| formula | space group | system | method | remark | cut-off frequency below which phonon modes account for 50% of the lattice heat conduction [THz] | cutoff phonon mean free path for 50% accumulation of κ_lat [nm] |
|---|---|---|---|---|---|---|
| 3C-SiC | F-43m, No. 216 | Y at the Si position, defects of charge -1 at 1×10²⁰ cm⁻³, 300 K, single-mode relaxation time approximation, no scattering by free electrons or holes | r²SCAN + T-matrix and Boltzmann transport | this method missed its lab check on dopants that give free carriers; the defect's scattering is probably a little low; may not be converged in the phonon mesh | 2.1 | 1700 |
| diamond (C) | - | substitutional Mg impurity, RTA at 300 K, q = +1, S = 3/2, n_def = 1×10²⁰ cm⁻³, without phonon–carrier scattering | PBEsol (partly with r²SCAN force constants) + T-matrix and Boltzmann transport | the same calculation in r2SCAN missed its lab check on dopants that give free carriers; leaves out scattering by the defect's spin or reorientation; from a small supercell, whose images affect the defect strongly | 9.0 | 310 |
| wurtzite AlN | - | Ni at the Al position, neutral defect with 3 unpaired electrons, concentration 1 × 10²⁰ cm⁻³, T = 300 K, RTA | PBEsol (partly with r²SCAN force constants) + T-matrix and Boltzmann transport | the same calculation in r2SCAN missed its lab check; leaves out scattering by the defect's spin or reorientation | 3.3 | 450 |
| ZnInGaO4 | R3m, No. 160 | As at the Zn position, ordered host, 1×10²⁰ defects per cm³ in charge state +1, at 300 K, within the RTA, excluding free-carrier scattering | HSE06 (partly with r²SCAN force constants) + T-matrix and Boltzmann transport | the same calculation in r2SCAN missed its lab check on dopants that give free carriers; the defect's scattering is probably a little low; the real, disordered material conducts heat much less well | 1.3 | 230 |